{"compound": "InSi2VO8", "space_group": "I-4m2", "system": "neutral vanadium antisite on the Si site (site 1 of 2), 36-atom supercell", "method": "DFT (PBE)", "computed widest gap near the Fermi level [eV]": 0.848, "computed gap between filled and empty levels [eV]": 0.000}
{"compound": "GeSiN2O", "space_group": "P2_1", "system": "point defect B_Si, 16.7% B doping", "method": "HSE03", "computed widest gap near the Fermi level [eV]": 4.090, "computed gap between filled and empty levels [eV]": 0.577, "net spin moment of the cell [μB]": 1, "largest spin moment on one atom [μB]": 0.413}
{"compound": "SnC", "space_group": "P63mc", "method": "HSE06 hybrid DFT", "computed widest gap near the Fermi level [eV]": 1.655, "computed gap between filled and empty levels [eV]": 1.655}
{"compound": "Ga5AlN6", "space_group": "Cm", "system": "point defect Zn_Ga (site 3 of 5), 10% Zn doping", "method": "DFT (PBEsol)", "computed widest gap near the Fermi level [eV]": 1.962, "computed gap between filled and empty levels [eV]": 0.000}
{"compound": "GaAlAs2", "space_group": "P1", "system": "point defect Si_As (site 4 of 4), 1-in-16 replacement", "method": "DFT (PBEsol)", "computed widest gap near the Fermi level [eV]": 1.021, "computed gap between filled and empty levels [eV]": 0.000}
{"compound": "octalithium plumbate (Li8PbO6)", "space_group": "R-3", "method": "vdW-DF-cx", "remark": "doubtful", "computed widest gap near the Fermi level [eV]": 2.861}
{"compound": "tin nitride (Sn3N4)", "space_group": "P31c", "method": "DFT-LDA", "computed widest gap near the Fermi level [eV]": 0.283, "computed gap between filled and empty levels [eV]": 0.283, "experiment": "Sn3N4 (γ, spinel, Fd-3m): band gap 1.55 eV"}
{"compound": "RbCuO", "space_group": "I4/mmm", "method": "PBE0", "computed widest gap near the Fermi level [eV]": 3.548, "computed gap between filled and empty levels [eV]": 3.548}